Relaxed structures from a DFT study of these cases:
- an O vacancy with added S near the interface of amorphous HfO2 on amorphous InGaZnO4
- an O vacancy near the interface of amorphous HfO2 on amorphous InGaZnO4

They can include metastable forms and reference structures, such as a clean host or a free molecule. Learned potentials proposed many of the starting structures, and made any amorphous part.

A periodic cell (Ga20Hf40In20O159SZn20, charge +4), relaxed in r2SCAN:
260
Lattice="11 0 0 0 11 0 0 0 26.3517" pbc="T T T"
O 7.869 1.004 0.037
O 6.078 8.379 0.096
In 1.732 9.288 0.26
O 5.189 0.059 0.467
O 4.452 5.655 0.46
Ga 0.898 4.329 0.709
O 3.466 8.252 0.666
In 9.501 2.168 0.863
O 10.395 5.59 0.897
Zn 5.237 1.991 0.968
O 0.226 7.955 1.133
O 7.657 9.773 1.533
O 7.224 5.484 1.639
Zn 7.015 7.55 1.607
In 4.845 9.576 1.845
In 1.914 1.054 1.915
In 9.725 9.548 1.865
O 0.763 10.302 1.868
O 0.812 2.864 1.999
O 1.865 5.38 1.978
Zn 7.263 0.589 2.075
O 3.692 2.179 2.196
In 3.647 6.612 2.165
O 6.607 2.453 2.33
Ga 9.017 5.539 2.259
O 8.818 7.483 2.328
Ga 0.684 6.783 2.501
O 9.252 3.695 2.603
Zn 6.104 4.264 2.644
O 9.209 0.938 2.684
O 5.365 7.757 2.765
Zn 2.96 3.795 2.894
O 3.232 10.482 2.854
O 2.026 7.837 3.16
O 4.537 4.937 3.471
O 5.899 10.875 3.457
Ga 1.641 9.636 3.574
Zn 4.296 0.992 3.705
O 10.482 5.952 3.662
Zn 8.144 2.521 3.755
In 0.125 3.865 3.766
O 10.357 9.331 3.944
O 1.238 0.68 4.076
O 7.658 5.984 4.441
In 9.13 7.638 4.519
In 10.212 0.436 4.577
O 2.018 4.013 4.602
In 5.804 7.127 4.689
Ga 6.871 10.365 4.912
O 6.923 3.142 5.141
O 3.725 6.847 5.07
O 7.265 8.614 5.051
O 10.19 2.701 5.181
O 8.263 0.552 5.37
O 3.805 1.815 5.395
O 2.124 9.52 5.433
In 3.666 4.801 5.554
Ga 7.301 4.796 5.784
In 2.066 0.705 6.027
Zn 5.517 2.14 6.069
Ga 3.065 8.121 6.16
O 6.057 0.121 6.424
O 5.662 5.516 6.351
O 9.925 7.632 6.469
O 0.009 10.822 6.499
Zn 0.413 8.893 6.693
O 4.78 8.565 6.831
Ga 10.629 3.212 6.886
Ga 7.827 1.033 7.141
O 8.399 4.976 7.245
O 0.123 4.915 7.386
O 1.851 7.634 7.444
O 1.035 2.065 7.526
O 3.213 4.501 7.641
Ga 9.772 6.207 7.576
Zn 5.665 7.01 7.635
Ga 4.906 10.24 7.551
O 3.203 10.919 7.716
O 6.491 2.262 7.799
O 9.264 2.26 7.787
Zn 1.739 5.822 8.031
In 10.562 0.576 8.408
O 8.505 10.865 8.452
O 7.293 7.271 8.645
Zn 2.308 2.811 8.692
In 7.757 3.637 8.789
O 0.649 9.761 8.893
O 5.791 10.52 9.148
Ga 4.338 4.702 9.188
O 4.622 6.576 9.239
In 7.571 9.188 9.169
Ga 2.438 10.191 9.234
O 10.323 6.955 9.283
Zn 5.648 1.541 9.502
O 4.035 2.868 9.588
O 9.354 4.357 9.847
O 6.153 4.55 9.983
O 2.432 5.731 10
O 3.689 9.083 10.006
Ga 10.929 8.551 10.067
O 2.189 0.605 10.332
O 7.462 2.126 10.404
O 10.329 1.031 10.539
O 1.363 3.166 10.493
Ga 3.228 7.36 10.524
In 6.358 6.658 10.555
O 9.254 9.251 10.617
Ga 9.671 5.937 10.689
In 10.383 3.064 11.033
In 8.422 0.417 11.123
O 1.406 8.101 11.118
O 6.519 8.833 11.076
Ga 5.014 10.041 11.069
O 5.092 0.923 11.335
Ga 1.733 4.761 11.386
In 3.299 2.004 11.487
O 8.195 6.506 11.531
Zn 0.891 0.261 11.674
Zn 6.563 3.271 11.687
O 10.99 5.269 11.828
O 4.555 6.82 11.918
O 3.216 4.032 12.203
In 8.481 8.406 12.475
O 0.069 9.902 12.646
O 4.307 9.641 12.757
Ga 4.359 5.261 12.885
O 7.974 10.562 12.938
Ga 0.976 8.291 12.975
O 2.219 1.044 13.098
O 7.857 2.188 13.071
O 5.91 4.282 13.125
S 9.293 2.804 13.303
O 1.993 6.59 13.345
O 10.319 7.451 13.352
O 10.205 1.514 13.525
Zn 5.408 8.288 13.464
O 0.758 3.729 13.714
O 7.161 7.811 13.906
Hf 0.225 5.643 14.018
Zn 3.196 10.399 14.073
Zn 9.98 10.446 14.052
Hf 1.2 1.998 14.589
O 1.859 8.812 14.633
Hf 7.16 0.718 14.651
O 4.132 5.447 14.739
O 5.489 2.057 14.893
O 9.53 5.473 15.125
Zn 7.995 6.7 15.146
Hf 2.929 7.099 15.216
Hf 5.533 4.07 15.289
O 4.654 8.17 15.313
O 0.397 0.127 15.452
O 8.665 10.575 15.456
O 8.168 2.131 15.764
O 2.607 2.594 15.843
O 1.309 5.892 15.776
O 5.86 10.693 15.766
O 3.064 10.865 15.933
O 7.051 5.119 16.009
O 10.817 2.531 16.067
Hf 9.142 3.919 16.322
Hf 4.426 1.291 16.533
Hf 9.738 0.872 16.599
Hf 1.324 9.708 16.677
O 7.636 7.872 16.781
Hf 5.87 8.867 16.783
O 4.926 3.546 17.073
O 2.464 7.826 17.114
O 10.756 8.063 17.069
O 10.894 4.432 17.483
Hf 1.692 3.255 17.591
Hf 0.805 6.462 17.72
O 5.181 7.226 17.84
O 10.493 10.466 17.858
O 5.743 1.238 18.033
O 8.394 4.47 18.027
Hf 6.839 5.949 18.129
Hf 9.081 8.642 18.174
O 9.287 1.913 18.28
O 3.278 2.014 18.288
O 2.225 10.204 18.319
O 5.121 9.704 18.512
O 7.965 10.293 18.487
O 2.154 5.004 18.609
O 0.833 2.104 18.897
Hf 3.575 8.36 19.02
Hf 5.115 2.987 19.135
O 8.13 7.064 19.168
Hf 9.964 3.715 19.338
O 5.862 4.917 19.432
O 10.626 5.935 19.387
O 1.619 7.573 19.549
Hf 9.667 0.395 19.657
Hf 6.29 0.109 19.753
Hf 2.505 0.697 19.754
O 10 8.711 19.972
O 6.786 2.277 20.118
O 4.5 1.135 20.369
Hf 1.448 5.641 20.524
O 0.489 0.036 20.608
O 8.686 4.641 20.556
O 4.228 7.344 20.585
O 3.001 9.753 20.573
O 9.665 2.137 20.783
O 4.118 3.73 20.796
O 8.12 0.033 20.881
O 0.447 3.973 20.854
Hf 9.286 6.574 20.951
Hf 0.744 9.001 21.085
O 2.245 1.878 21.429
O 5.972 9.811 21.427
Hf 7.514 3.371 21.65
Hf 4.648 5.574 21.674
O 0.214 6.925 21.765
O 7.908 7.75 21.814
Hf 0.366 2.139 21.923
O 2.563 5.843 22.124
O 6.549 5.111 22.175
Hf 4.104 2.233 22.344
Hf 4.172 9.14 22.283
Hf 7.899 9.682 22.396
O 10.117 9.452 22.545
O 2.086 8.607 22.591
O 4.023 0.118 22.832
O 6.138 2.317 22.829
O 9.004 5.639 22.865
O 5.082 7.301 23.062
O 8.658 2.868 23.248
O 4.178 4.199 23.243
O 0.616 0.734 23.467
O 0.393 3.311 23.542
Hf 7.261 6.65 23.516
Hf 1.544 6.923 23.56
O 8.526 0.015 23.986
O 7.255 8.667 24.097
O 3.246 2.013 24.281
Hf 9.702 4.346 24.337
Hf 10.398 10.351 24.384
O 6.122 0.23 24.549
O 3.965 9.186 24.494
Hf 7.252 1.965 24.588
O 0.099 5.95 24.627
O 5.899 5.766 24.84
O 2.978 6.292 24.771
Hf 4.124 0.168 24.876
O 0.632 8.556 24.898
Hf 1.21 1.997 25.03
Hf 4.044 4.304 25.22
O 8.482 6.277 25.258
Hf 4.626 7.378 25.324
O 8.267 3.536 25.635
O 5.577 2.961 25.664
Hf 7.294 9.978 25.778
O 10.777 0.752 25.918
O 10.768 3.312 25.936
Hf 10.155 7.213 25.89
O 9.307 9.187 25.901
O 2.291 3.634 26.015
O 2.386 0.336 26.126
Zn 7.019 4.928 26.175

A periodic cell (Ga20Hf40In20O159SZn20, charge +4), relaxed in r2SCAN:
260
Lattice="11 0 0 0 11 0 0 0 26.3517" pbc="T T T"
O 7.833 1.017 0.113
O 6.037 8.409 0.152
In 1.704 9.326 0.24
O 4.37 5.726 0.446
O 5.16 0.118 0.466
Ga 0.873 4.358 0.742
O 3.415 8.273 0.68
In 9.507 2.203 0.895
O 10.367 5.609 0.885
Zn 5.185 2.067 0.998
O 0.186 7.977 1.147
Zn 6.925 7.488 1.645
O 7.577 9.807 1.595
O 7.147 5.414 1.713
In 4.815 9.575 1.815
In 1.867 1.068 1.915
In 9.693 9.589 1.855
O 0.755 10.305 1.871
Zn 7.226 0.634 2.034
O 0.749 2.868 2.012
O 1.823 5.381 2.033
O 3.645 2.18 2.217
Ga 8.986 5.512 2.205
In 3.624 6.593 2.241
O 6.651 2.447 2.299
O 8.735 7.459 2.28
Ga 0.639 6.803 2.512
O 9.219 0.859 2.631
O 9.214 3.676 2.635
O 5.31 7.77 2.831
O 3.222 10.475 2.856
Zn 2.941 3.79 2.959
Zn 6.192 4.204 2.979
O 1.992 7.84 3.162
O 5.86 10.946 3.351
O 4.499 4.881 3.497
O 10.406 5.955 3.639
Ga 1.653 9.635 3.582
Zn 4.209 0.978 3.732
In 0.084 3.877 3.801
Zn 8.214 2.45 3.889
O 10.254 9.283 3.914
O 1.223 0.607 4.103
O 7.528 6.009 4.547
In 9.036 7.609 4.512
In 10.187 0.349 4.582
O 1.962 3.966 4.644
In 5.689 7.168 4.819
Ga 6.815 10.373 4.799
O 6.754 3.256 4.975
O 3.601 6.719 5.036
O 7.21 8.642 4.976
O 10.136 2.624 5.149
O 8.156 0.648 5.205
O 3.718 1.787 5.421
O 2.084 9.431 5.446
In 3.567 4.717 5.696
Ga 7.189 4.798 5.881
Zn 5.462 2.112 6.026
In 2.021 0.589 6.095
Ga 2.939 7.972 6.151
O 5.929 0.055 6.283
O 5.529 5.451 6.43
O 9.881 7.51 6.443
O 10.96 10.717 6.477
O 4.711 8.391 6.75
Zn 0.343 8.787 6.749
Ga 10.6 3.03 6.898
Ga 7.762 0.894 7.058
O 0.131 4.737 7.328
O 8.367 4.861 7.288
O 1.766 7.437 7.439
Ga 9.818 6.04 7.487
Ga 4.874 10.088 7.454
O 0.974 1.897 7.577
O 9.206 2.082 7.731
O 6.496 2.182 7.675
O 3.164 10.752 7.747
O 3.145 4.378 7.83
Zn 5.409 6.861 7.809
O 8.489 10.509 8.023
Zn 1.677 5.682 8.262
In 10.401 0.351 8.423
Zn 2.247 2.751 8.676
O 7.083 7.206 8.689
In 7.797 3.46 8.817
O 0.604 9.546 8.831
O 5.806 10.35 8.992
O 10.343 6.657 9.25
In 7.615 9.101 9.218
Ga 2.384 10.001 9.261
Zn 5.636 1.31 9.367
O 4.408 6.28 9.391
O 4.036 2.522 9.474
Ga 4.387 4.39 9.48
O 3.675 8.868 9.945
O 9.451 3.961 9.973
O 6.235 4.448 10.027
Ga 10.942 8.287 10.032
O 7.288 2 10.283
O 1.975 5.727 10.286
O 2.06 0.288 10.501
O 9.956 0.724 10.482
O 1.416 2.936 10.588
Ga 9.567 5.661 10.601
In 6.3 6.63 10.594
Ga 3.11 7.2 10.65
O 9.303 8.913 10.571
Ga 4.95 9.801 11.036
O 6.536 8.808 11.076
O 5.144 0.63 11.215
In 10.444 2.601 11.235
O 1.402 8.145 11.188
In 3.354 1.714 11.398
In 7.954 0.516 11.497
O 8.188 6.396 11.5
O 3.731 4.044 11.637
Ga 1.856 4.434 11.587
Zn 0.563 10.984 11.603
Zn 6.662 3.238 11.771
O 4.548 6.828 11.937
O 10.677 5.054 12.055
In 8.842 8.421 12.618
O 4.34 9.472 12.777
O 10.87 9.665 12.767
Ga 4.429 5.25 12.868
O 0.017 1.444 12.951
O 7.465 1.943 13.002
S 9.521 4.181 13.074
O 6.128 4.536 13.108
Ga 1.033 8.239 13.08
O 8.152 10.411 13.166
O 2.868 1.105 13.314
O 1.529 3.91 13.386
Zn 7.708 5.768 13.509
O 2.109 6.622 13.462
O 10.49 7.212 13.453
Zn 5.657 8.331 13.468
O 7.329 7.61 13.756
Zn 10.136 10.888 14.006
Hf 0.466 5.575 14.205
Zn 3.401 10.353 14.153
Hf 1.483 2.079 14.373
O 4.26 5.476 14.702
O 1.912 8.836 14.696
Hf 7.373 0.995 14.773
O 5.652 2.301 15.221
Hf 3.078 7.158 15.304
O 4.801 8.196 15.299
Hf 5.741 4.266 15.398
O 7.534 5.064 15.398
O 0.693 0.354 15.463
O 8.967 10.955 15.541
O 8.509 2.42 15.714
O 2.881 2.585 15.824
O 0.155 2.91 15.793
O 10.261 5.878 15.82
O 6.003 10.833 15.764
O 1.746 5.613 15.885
O 3.303 10.711 16.048
Hf 9.178 4.261 16.324
Hf 10.105 1.24 16.612
Hf 4.465 1.265 16.563
Hf 1.314 9.757 16.696
Hf 5.845 9.059 16.818
O 7.502 8.038 16.963
O 2.401 7.878 17.123
O 10.794 8.239 17.1
Hf 1.788 3.396 17.418
O 5.535 4.448 17.35
Hf 0.602 6.411 17.461
O 10.895 4.327 17.697
O 10.494 10.623 17.815
O 5.05 7.454 17.94
O 8.287 4.723 17.994
O 5.829 1.521 18.054
Hf 9.051 8.797 18.135
O 9.344 2.05 18.307
O 3.48 2.378 18.265
Hf 6.709 6.199 18.27
O 2.251 10.275 18.341
O 1.041 1.912 18.459
O 5.081 9.967 18.54
O 2.11 5.196 18.563
O 7.94 10.433 18.557
Hf 3.509 8.538 19.034
Hf 5.218 3.284 19.149
O 10.576 6.144 19.328
O 8.123 7.265 19.258
Hf 9.831 3.83 19.374
Hf 9.641 0.444 19.644
Hf 2.522 0.871 19.666
O 1.642 7.801 19.689
Hf 6.285 0.284 19.76
O 5.814 5.368 19.791
O 9.983 9.012 19.97
O 6.813 2.547 20.177
O 4.525 1.29 20.367
Hf 1.381 5.792 20.383
O 0.498 0.228 20.599
O 8.609 4.826 20.579
O 2.946 9.962 20.624
O 0.435 4.036 20.718
O 4.237 7.645 20.692
O 9.67 2.233 20.782
O 4.157 3.854 20.789
O 8.083 0.197 20.931
Hf 9.253 6.738 20.946
Hf 0.788 9.167 21.045
O 2.243 2.028 21.363
O 5.955 9.954 21.466
Hf 4.648 5.748 21.625
Hf 7.505 3.564 21.761
O 0.153 7.064 21.758
Hf 0.359 2.238 21.896
O 7.881 7.853 21.894
O 2.53 5.959 22.006
Hf 4.094 2.351 22.303
O 6.489 5.213 22.347
Hf 4.151 9.238 22.262
Hf 7.874 9.812 22.409
O 2.057 8.717 22.623
O 10.033 9.596 22.583
O 4.003 0.248 22.837
O 6.132 2.427 22.896
O 8.951 5.682 22.893
O 5.068 7.393 23.123
O 4.123 4.302 23.206
O 8.668 2.931 23.289
O 0.592 0.821 23.47
O 0.373 3.409 23.535
Hf 1.498 6.987 23.464
Hf 7.24 6.743 23.582
O 8.475 0.141 24.053
O 7.228 8.778 24.14
O 3.234 2.143 24.292
Hf 9.676 4.429 24.379
Hf 10.375 10.437 24.393
O 3.937 9.286 24.523
O 6.083 0.315 24.583
Hf 7.265 2.01 24.586
O 0.065 6.045 24.615
O 2.928 6.348 24.722
Hf 4.08 0.264 24.872
O 5.85 5.843 24.913
O 0.568 8.651 24.905
Hf 1.174 2.083 25.02
Hf 3.97 4.353 25.167
O 8.447 6.336 25.299
Hf 4.54 7.439 25.325
O 5.552 3.082 25.727
O 8.231 3.574 25.674
Hf 7.234 10.021 25.79
O 10.75 0.834 25.939
O 10.741 3.37 25.942
Hf 10.122 7.28 25.895
O 2.253 3.695 26.033
O 9.26 9.27 25.959
O 2.349 0.405 26.121
Zn 6.83 4.825 26.259

A periodic cell (Ga20Hf40In20O159SZn20, charge +3, net moment 1 μB), relaxed in r2SCAN:
260
Lattice="11 0 0 0 11 0 0 0 26.3517" pbc="T T T"
O 7.86 0.986 0.11
O 6.077 8.394 0.119
In 1.728 9.327 0.215
O 5.195 0.1 0.477
O 4.38 5.715 0.453
Ga 0.89 4.372 0.729
O 3.438 8.278 0.684
In 9.517 2.208 0.889
O 10.382 5.619 0.887
Zn 5.215 2.05 0.988
O 0.217 7.989 1.131
Zn 6.967 7.47 1.595
O 7.601 9.812 1.585
O 7.186 5.425 1.706
In 4.832 9.581 1.816
In 9.735 9.613 1.843
In 1.903 1.079 1.915
O 0.797 10.312 1.864
Zn 7.247 0.631 2.026
O 0.796 2.888 2.009
O 1.841 5.407 2.012
O 3.685 2.19 2.208
Ga 9.011 5.54 2.23
In 3.646 6.616 2.21
O 6.684 2.443 2.3
O 8.773 7.506 2.263
Ga 0.671 6.826 2.498
O 9.244 0.854 2.617
O 9.248 3.692 2.638
O 5.364 7.778 2.78
Zn 2.95 3.805 2.899
Zn 6.214 4.207 2.943
O 3.258 10.494 2.866
O 2.013 7.86 3.171
O 5.911 10.95 3.369
O 4.525 4.905 3.477
O 10.442 5.99 3.633
Ga 1.674 9.66 3.579
Zn 4.264 0.997 3.725
In 0.125 3.907 3.787
Zn 8.229 2.48 3.881
O 10.325 9.333 3.916
O 1.251 0.67 4.083
O 7.648 6.052 4.496
In 9.124 7.66 4.516
In 10.228 0.406 4.586
O 2.009 4.032 4.603
In 5.798 7.225 4.743
Ga 6.87 10.434 4.839
O 6.787 3.316 4.979
O 3.709 6.858 5.002
O 7.29 8.701 4.985
O 8.209 0.72 5.219
O 10.175 2.683 5.153
O 3.784 1.814 5.402
O 2.14 9.526 5.44
In 3.672 4.827 5.546
Ga 7.28 4.859 5.846
In 2.063 0.679 6.072
Zn 5.496 2.2 6.066
Ga 3.055 8.098 6.139
O 6.013 0.161 6.319
O 5.649 5.601 6.352
O 9.941 7.599 6.462
O 0.016 10.811 6.492
O 4.796 8.575 6.734
Zn 0.41 8.878 6.753
Ga 10.628 3.14 6.891
Ga 7.8 1.01 7.082
O 0.132 4.86 7.281
O 8.402 4.936 7.29
O 1.856 7.56 7.405
Ga 4.923 10.24 7.508
O 1.027 2.017 7.551
O 3.236 4.443 7.599
Ga 9.797 6.159 7.552
O 9.243 2.197 7.734
O 6.53 2.29 7.73
Zn 5.704 7.079 7.662
O 3.207 10.906 7.777
Zn 1.734 5.745 8.004
O 8.559 10.664 8.078
In 10.484 0.499 8.444
Zn 2.313 2.784 8.689
O 7.322 7.32 8.652
O 0.655 9.647 8.844
In 7.856 3.562 8.861
O 5.867 10.524 9.036
Ga 4.352 4.682 9.171
O 4.607 6.567 9.164
In 7.648 9.25 9.229
O 10.407 6.721 9.279
Ga 2.427 10.141 9.289
Zn 5.578 1.479 9.451
O 4.043 2.816 9.559
O 6.184 4.6 9.912
O 2.463 5.62 9.929
O 9.503 4.031 10.001
Ga 10.982 8.362 10.004
O 3.723 9.048 10.008
O 7.23 2.173 10.419
O 2.025 0.393 10.523
O 10.056 0.977 10.486
In 6.389 6.71 10.536
Ga 3.264 7.288 10.47
O 1.43 2.972 10.562
O 9.349 9.043 10.552
Ga 9.748 5.685 10.707
O 6.569 8.843 11.047
O 1.46 8.002 11.104
Ga 5.018 9.919 11.153
O 5.021 0.775 11.262
Ga 1.837 4.611 11.328
In 8.22 0.736 11.463
In 3.248 1.862 11.5
In 10.549 2.863 11.507
O 8.272 6.384 11.527
Zn 6.444 3.466 11.629
Zn 0.555 0.078 11.663
O 0.129 5.134 11.844
O 4.564 6.78 11.79
O 3.395 3.996 12.101
In 8.815 8.382 12.511
O 10.865 9.602 12.688
Ga 4.231 5.383 12.938
O 4.476 9.514 12.884
Ga 1.056 8.152 12.984
O 10.793 1.305 13.058
O 5.944 4.543 13.089
O 7.909 10.579 13.067
O 7.745 2.287 13.154
S 8.837 3.57 13.247
O 2.633 0.987 13.311
O 10.493 7.156 13.335
O 2.231 6.509 13.382
Zn 7.595 5.713 13.537
O 1.067 3.655 13.619
Zn 5.743 8.421 13.706
O 7.393 7.604 13.758
Zn 10.071 10.668 14.046
Hf 0.514 5.514 14.067
Zn 3.317 10.313 14.144
Hf 1.296 1.896 14.492
O 1.907 8.746 14.613
Hf 7.216 0.811 14.761
O 4.277 5.52 14.8
O 5.478 2.156 15.147
Hf 3.107 7.181 15.336
Hf 5.628 4.144 15.39
O 7.412 4.935 15.43
O 4.834 8.198 15.448
O 0.464 0.119 15.51
O 8.747 10.69 15.484
O 10.205 5.611 15.636
O 8.254 2.17 15.836
O 1.704 5.67 15.796
O 5.896 10.729 15.809
O 2.714 2.461 15.907
O 10.922 2.591 15.977
O 3.116 10.673 16.047
Hf 9.112 4.04 16.238
Hf 9.827 0.983 16.628
Hf 4.377 1.138 16.607
Hf 1.273 9.634 16.734
O 7.526 7.7 16.944
O 10.731 8.076 17.042
Hf 5.993 9.007 17.032
O 2.412 7.846 17.148
O 5.448 4.318 17.344
Hf 0.502 6.23 17.352
Hf 1.675 3.192 17.537
O 10.816 4.226 17.665
O 8.273 4.546 17.95
O 10.318 10.444 17.859
O 5.813 1.467 18.038
O 5.12 7.44 18.064
Hf 6.729 6.047 18.213
Hf 8.997 8.591 18.151
O 3.409 2.219 18.312
O 7.513 9.991 18.296
O 9.254 1.844 18.366
O 2.084 10.22 18.402
O 2.034 5.071 18.498
O 4.865 10.016 18.513
O 0.925 1.853 18.743
Hf 3.5 8.477 19.058
Hf 5.197 3.192 19.169
Hf 9.785 3.652 19.348
O 10.566 6.119 19.294
O 8.097 7.106 19.297
Hf 6.255 0.218 19.702
Hf 9.827 0.32 19.72
O 1.662 7.731 19.729
Hf 2.548 0.761 19.758
O 5.804 5.244 19.766
O 9.97 8.976 19.961
O 6.809 2.477 20.193
Hf 1.357 5.73 20.329
O 4.544 1.234 20.4
O 8.621 4.699 20.547
O 2.978 9.878 20.648
O 8.113 0.007 20.706
O 0.58 0.114 20.72
O 0.38 3.999 20.707
O 4.245 7.576 20.709
O 9.709 2.102 20.823
O 4.128 3.793 20.798
Hf 9.249 6.606 20.959
Hf 0.796 9.048 21.082
O 2.262 1.986 21.401
O 5.973 9.916 21.457
Hf 4.644 5.689 21.604
Hf 7.478 3.538 21.771
O 0.143 6.999 21.754
Hf 0.388 2.239 21.924
O 7.922 7.802 21.878
O 2.508 5.866 21.969
Hf 4.105 2.313 22.333
O 6.493 5.202 22.311
Hf 4.185 9.189 22.288
Hf 7.893 9.752 22.355
O 2.083 8.627 22.64
O 10.054 9.57 22.57
O 3.997 0.201 22.855
O 6.139 2.391 22.907
O 8.943 5.613 22.874
O 5.089 7.375 23.131
O 4.146 4.272 23.218
O 8.668 2.914 23.29
Hf 1.528 6.891 23.445
O 0.604 0.818 23.493
O 0.394 3.412 23.546
Hf 7.237 6.712 23.58
O 8.486 0.129 24.003
O 7.264 8.76 24.103
O 3.253 2.119 24.31
Hf 9.681 4.413 24.384
Hf 10.377 10.427 24.383
O 3.953 9.254 24.544
O 6.1 0.289 24.571
Hf 7.28 1.977 24.586
O 0.077 6.022 24.619
O 2.957 6.308 24.707
Hf 4.102 0.235 24.873
O 5.892 5.815 24.91
O 0.57 8.646 24.899
Hf 1.198 2.066 25.04
Hf 4.006 4.337 25.183
O 8.479 6.315 25.279
Hf 4.568 7.396 25.334
O 5.585 3.053 25.722
O 8.262 3.535 25.691
Hf 7.242 10.003 25.761
O 10.759 0.82 25.946
O 10.764 3.363 25.947
Hf 10.141 7.28 25.887
O 9.268 9.267 25.948
O 2.275 3.689 26.037
O 2.37 0.403 26.128
Zn 6.87 4.805 26.254
